MnNiAs (P-62m) by DFT (r2SCAN) -> formation enthalpy -0.40 eV per atom
monoclinic hafnium zirconium oxide (HfZr4O) (C2/c), (20-1) surface by DFT (r2SCAN) -> E_surf 1.85 J/m²
monoclinic lanthanum iridium oxide (La4IrO7) (C2/m) by DFT (r2SCAN) (remark: the magnetic order is undecided) -> largest local moment 0.06 Bohr magnetons, spontaneous magnetization 0.01 T, absolute spin polarisation at the Fermi level 12 %, ferromagnetic stabilization energy relative to the lowest competing magnetic order 2 meV per magnetic atom
Mg2ZnO3 (P-3m1) by Boltzmann equation in r2SCAN -> proportion of κ_L due to wave-like phonon tunnelling at room temperature (Boltzmann equation, r2SCAN) 3.94 %, lattice thermal conductivity anisotropy ratio κ_max/κ_min at room temperature (BTE, r2SCAN) 1.58, minimum over directions of the lattice thermal conductivity κ_l at room temperature from r2SCAN Boltzmann transport 9.06 W/m·K, mean relative phonon linewidth at room temperature (BTE, r2SCAN) 1.92 %, orientation-averaged phonon thermal conductivity at room temperature from r²SCAN Boltzmann transport calculations 12.58 W/m·K, direction-averaged κ_L (r2SCAN, 300 K, 20 nm grains) 6.46 W/m·K